We ran DFT-HSE06 on Ca on Al's site next to Mg on Al's site in wurtzite AlN (P63mc) (charge 0, spin 1, about Cs symmetry, nucleus: N with 3 Al at 1.92 to 1.94 Å and 1 Ca at 2.22 Å, with the most spin) (remark: the ground state is unsure) and found that its ¹⁴N A-tensor eigenvalue of smallest magnitude is -5.81 MHz, its nitrogen-14 hyperfine interaction tensor eigenvalue with the middle absolute value is -5.89 MHz, its largest-magnitude principal component of the nitrogen-14 hyperfine interaction is 47.4 MHz and its core contribution to A_iso(¹⁴N) is -17.6 MHz.
We ran r2SCAN on HSE06 geometries on Cr_Si in zinc-blende SiGe (an ordered alloy, charge 0, spin 1, about Td symmetry, nucleus: Si with 4 Ge at 2.40 Å, 6.79 Å from the atom with the most spin, mean of 12 alike) (remark: may be spin-contaminated; the isotropic part lacks core polarization) and found that its isotropic hyperfine interaction with the ²⁹Si nucleus is -0.76 MHz and its anisotropic part b of the silicon-29 hyperfine interaction (where A∥ = a + 2b) is 0.07 MHz.